| formula | system | method | remark | binding energy (positive if bound) relative to a free H atom and a free OH radical (charge +2 before and after) [eV] | binding energy (positive if bound) relative to a free H atom and a free OH radical (charge 0 before and after) [eV] | binding energy (positive if bound) relative to a free H atom and a free OH radical (Fermi level at the VBM of Si) [eV] | binding energy (positive if bound) relative to a free H atom and a free OH radical (Fermi level at mid-gap of Si) [eV] | binding energy (positive if bound) relative to a free H atom and a free OH radical (Fermi level at the CBM of Si) [eV] |
|---|---|---|---|---|---|---|---|---|
| an O vacancy with added H and OH near the interface of SiO2 on Si(001) (model 3) | 0.4 Å into the amorphous SiO2 from interface 1 | r²SCAN | one site in one model; a lower structure may be missing; its depth differs with its charge; not checked against measurements | 7.88 | 6.74 | 6.74 | 6.74 | 6.74 |